[r2SCAN molecular dynamics] ZnO(10-10) (wurtzite), bare then modified, O ⟶ 2 Cl at 0.7 nm⁻², recoil ejection of ZnCl from the surface, Zn at z_top − 1.71 Å (z_top = highest atom), ZnCl kicked as one unit along the outward normal with its shared ligands, bonded to the surface via 2 Zn-O, 1 Zn-Cl and 1 Cl-Zn, A = 1.34 nm², T = 0 K, 7.225 eV recoil, single trajectory (remark: may be off, as the trajectory didn't conserve energy well): angle of its flight from the normal (as the ZnCl2 comes clear) = 23 degrees, kinetic energy of its lateral motion (as the ZnCl2 comes clear) = 0.07 eV, kinetic energy of its rotation and vibration (as the ZnCl2 comes clear) = 1.28 eV, kinetic energy of the slab (as the ZnCl2 comes clear) = 0.98 eV, largest displacement in the slab (as the ZnCl2 comes clear) = 0.48 Å
[r2SCAN molecular dynamics] monoclinic HfO2(-111), starting from the bare surface, with 2 Cl put in place of O at 0.8 per nm², recoil ejection of HfCl2 from the surface, single trajectory, E_recoil = 17.1 eV, HfCl2 with its bridging ligands kicked collectively along the outward normal, 5 Hf–O + 3 Cl–Hf bonds to the surface, Hf depth 1.77 Å below the top atom, cell area 1.31 nm², 0 K (remark: may be off, as the trajectory didn't conserve energy well): angle of its flight from the normal (as the HfCl2O comes clear) = 65 degrees, kinetic energy of its lateral motion (as the HfCl2O comes clear) = 1.27 eV, kinetic energy of its rotation and vibration (as the HfCl2O comes clear) = 0.43 eV, kinetic energy of the slab (as the HfCl2O comes clear) = 2.45 eV, largest displacement in the slab (as the HfCl2O comes clear) = 0.84 Å
[r2SCAN molecular dynamics] fluorinated anatase TiO2(101), with 5.2 terminal F and 5.2 bridging F per nm², recoil ejection of TiF from the surface, single trajectory, E_recoil = 24.8 eV, TiF with its bridging ligands kicked collectively along the outward normal, 5 Ti–O + 1 F–Ti bonds to the surface, Ti depth 2.80 Å below the top atom, cell area 1.16 nm², 0 K: angle of its flight from the normal (as the TiF3 comes clear) = 30 degrees, kinetic energy of its lateral motion (as the TiF3 comes clear) = 1.05 eV, kinetic energy of its rotation and vibration (as the TiF3 comes clear) = 2.48 eV, kinetic energy of the slab (as the TiF3 comes clear) = 4.49 eV, largest displacement in the slab (as the TiF3 comes clear) = 1.20 Å
[r2SCAN molecular dynamics] H-passivated 2×1 Si(100) surface with each dimer atom capped by a single H, recoil ejection of SiH from the surface, SiH as a whole, 10.14 eV at 50° off the outward normal, random open azimuth, 3 Si-Si bonds to substrate, Si 1.39 Å below the highest atom, lateral cell 1.18 nm², T 0 K, one MD run: angle of its flight from the normal (as the SiH2 comes clear) = 78 degrees, kinetic energy of its lateral motion (as the SiH2 comes clear) = 1.24 eV, kinetic energy of its rotation and vibration (as the SiH2 comes clear) = 0.37 eV, kinetic energy of the slab (as the SiH2 comes clear) = 0.72 eV, largest displacement in the slab (as the SiH2 comes clear) = 1.89 Å